DFT results

- U4Ni11Ga20 (C2/m): r2SCAN net magnetization 0.00 μB/atom